We ran PBEsol on Ta2Ti3N5 (space group P-6m2) and found that its DOS within ~0.2 eV of EF is 0.629 states/eV per atom, its spin polarization near the Fermi level is -1.36 % and its largest atomic spin magnetic moment is 0.235 μ_B. When SrRu2GeAs (space group I4mm) (+3% biaxial strain in the (001) plane, other dimensions held) is calculated with HSE06, the DOS within ~0.2 eV of EF is 0.365 states/eV per atom, the strain energy per atom is 29.99 meV atom⁻¹ and the average of the two in-plane principal stresses (tension taken as positive) is 8.022 GPa. We ran HSE06 on Hf₂GeN (space group No. 194) (keeping the Ti₂GeN lattice) and found that its DOS within ~0.2 eV of EF is 0.237 states/eV per atom. We ran r2SCAN on WNbTaSi₆ (space group No. 3) and found that its DOS within ~0.2 eV of EF is 0.267 states/eV per atom.